crystal, system, theory, remark, result
reaction Al(iPr-amd)(C2H5)* → Al(iPr-amd)* + C2H5* on Al/Ni-terminated NiAl(110), "iPr-amd: N,N'-diisopropylacetamidinate", r2SCAN+rVV10//rev-vdW-DF2, the same calculation in rev-vdW-DF2 missed its lab check, activation barrier from the adsorbed reactant 0.60 eV
decomposition of surface-bound CH3C(CH2)CH3 to surface-bound CH3C(CH)CH3 and hydrogen adatom on Ru(10-11), -, r2SCAN+rVV10//rev-vdW-DF2, the same calculation in rev-vdW-DF2 missed its lab check, activation barrier from the adsorbed reactant 0.32 eV; energy of the transition state relative to the gas-phase reactant -1.57 eV
decomposition of surface-bound CH3OH to surface-bound CH3O and H on Mo(110) with 2.7 coadsorbed CH2CHCH2 per nm², periodic surface cell of 1.12 square nanometres, RPBE//rev-vdW-DF2, -, "activation barrier from the adsorbed reactant 0.39 eV; reverse activation barrier from the separately adsorbed products 1.71 eV; energy of the transition state less that on the clean surface, both relative to the gas 0.29 eV"
the reaction IrO3* → IrO2* + O* on Ir(111), -, rev-vdW-DF2, this method missed its lab check, activation barrier from the adsorbed reactant 0.30 eV